BiNiO3 [R3], at 600 K; r2SCAN+U; phononic part of the thermal conductivity 2.7 W m-1 K-1; phonon thermal conductivity of the isotopically pure crystal 2.7 W m-1 K-1; phonon thermal conductivity for a grain size of 100 nm 2.0 W m-1 K-1; lattice thermal diffusivity αL 0.83 mm²/s; heat capacity at constant volume (Cv) 3.19 MJ/(m³ K); heat-capacity-weighted anharmonic phonon linewidth as a percentage of frequency 5.4
Co23B6 [Fm-3m], at 600 K; DFT-r2SCAN (remark: metallic, and in good metals electrons carry most of the heat; by PBEsol, their part is 29 W/(m K) at 300 K; the lattice part leaves out scattering by electrons, so may be too high); phononic part of the thermal conductivity 3.2 W m-1 K-1; phonon thermal conductivity of the isotopically pure crystal 3.2 W m-1 K-1; phonon thermal conductivity for a grain size of 100 nm 2.7 W m-1 K-1; lattice thermal diffusivity αL 0.77 mm²/s; heat capacity at constant volume (Cv) 4.12 MJ/(m³ K); heat-capacity-weighted anharmonic phonon linewidth as a percentage of frequency 2.2